crystal & space group & case & method & remark & ⁹¹Zr isotropic hyperfine coupling constant [MHz] \\
\hline
monoclinic ZrO2 & P21/c & F on O's site next to N on O's site, charge +1, spin 1/2, on the O site with 3 Zr at a mean 2.09 Å and the O site with 3 Zr at a mean 2.09 Å, about C1 symmetry, nucleus: Zr with 5 O at 2.04 to 2.23 Å, 1 F at 2.20 Å and 1 N at 2.20 Å, 2.2 Å from the atom with the most spin & PBEsol on HSE06 geometries & this charge is never the stable one; the isotropic part is numerically unsure by about 3 MHz; the isotropic part lacks core polarization & 8.43 \\
wurtzite aluminum nitride & - & calcium–zirconium complex (Ca$_\text{Al}$–Zr$_\text{Al}$), charge -1, spin 1/2, about Cs symmetry, nucleus: Zr with 5 N at 2.07 to 2.73 Å, part of the defect and with the most spin & PBEsol on HSE06 geometries & hardly checked against measurements for such a metal; much of the isotropic part may be the PAW potential's error; the isotropic part is numerically unsure by about 3 MHz; the orbital term is left out, and may be large; the isotropic part lacks core polarization & 21.7 \\
α-Al2O3 & R-3c & Ca on Al's site next to Zr on Al's site, charge +1, spin 1/2, about C1 symmetry, nucleus: Zr with 6 O at 2.01 to 2.09 Å, part of the defect, 5.37 Å from the atom with the most spin & HSE & the isotropic part is numerically unsure by about 3 MHz; the isotropic part lacks core polarization & 0.08 \\
HfZrO4 & Pc & N on O's site next to Y on Zr's site, polar orthorhombic phase, Hf and Zr in alternate (001) planes, charge +3, spin 1/2, on the O site with 1 Hf and 2 Zr at a mean 2.11 Å, about C1 symmetry, nucleus: Zr with 7 O at 2.07 to 2.36 Å, 3.2 Å from the atom with the most spin & r²SCAN on HSE06 geometries & the isotropic part is numerically unsure by about 3 MHz; the isotropic part lacks core polarization; in a test radical the isotropic part was over 25% off the all-electron value & -14.6 \\
zircon (ZrSiO$_{4}$) & - & fluorine–hydrogen complex (F$_\text{O}$–H$_\text{i}$), charge -1, spin 1/2, about C1 symmetry, nucleus: Zr with 7 O at 2.19 to 2.35 Å and 1 F at 2.30 Å, with the most spin & HSE & hardly checked against measurements for such a metal; much of the isotropic part may be the PAW potential's error; the isotropic part is numerically unsure by about 3 MHz; the orbital term is left out, and may be large; the isotropic part lacks core polarization & 138 \\
o-hafnium dioxide & No. 29 & zirconium–zirconium complex (Zr$_\text{Hf}$–Zr$_\text{Hf}$), charge -1, spin 1/2, about C1 symmetry, nucleus: Zr with 7 O at 2.08 to 2.40 Å, part of the defect, 3.23 Å from the atom with the most spin & r²SCAN on HSE06 geometries & hardly checked against measurements for such a metal; much of the isotropic part may be the PAW potential's error; the isotropic part is numerically unsure by about 3 MHz; the electron may be partly the host's own; the orbital term is left out, and may be large; the isotropic part lacks core polarization; in a test radical the isotropic part was over 25% off the all-electron value & 42.5 \\